| compound | case | method | remark | average reaction energy per adsorbate (uncoated surface and gas as reference, negative = favourable) [eV] |
|---|---|---|---|---|
| bare tetragonal SrTiO3(001), SrO-ended | ordered monolayer of the phosphonic acid C12H27O3P (R-PO(OH)2 → RPO3H* + H*, R = dodecyl, H* on a surface anion), coverage 4.95 molecules nm⁻², 3 per surface cell | optB88-vdW on rev-vdW-DF2 geometries | not checked against measurements | -4.25 |